First-principles data

Calculations on a periodically ordered alloy containing 1 O_N per 8 N lattice sites in aluminium nitride (AlN) (P6$_3$mc) (Al$_8$N$_7$O ordered on the wurtzite lattice, uncharged cell, space group Cm (No. 8)) with r²SCAN (remark: good to about 1 Å³) yield a volume change per O atom relative to the pure host of 3.1 Å³.